Calculations on a germanium vacancy close to the Ge(001)/HfO2 interface (7.5 Å into the Ge from interface 1, the upper (001) face of Ge against HfO2, at a site bonded to 4 Ge) with TASK (remark: one site in one model; not converged with the cell's size; the same calculation in HSE06 missed its lab check) yield a defect level (-1/-2) above EV of germanium of 0.38 eV and a defect level (-2/-3) above EV of germanium of 0.70 eV.

Calculations on V_Ge near the pseudomorphic Ge/Si(001) interface (5.1 Å into the Ge from interface 1, at a site bonded to 4 Ge) with DFT (r2SCAN) (remark: one site in one model; one charge is only metastable; the same calculation in HSE06 missed its lab check) yield a defect level (0/-1) above EV of germanium of -0.12 eV.

With TASK, we obtain for a near-interface Ge dangling-bond defect in GeO2/Ge(001) (three Ge neighbors) after substitution of N for the undercoordinated atom (1.4 Å into the Ge from interface 2) (remark: one site in one model; the same calculation in HSE06 missed its lab check) a defect level (0/-2) above EV of germanium of 0.22 eV.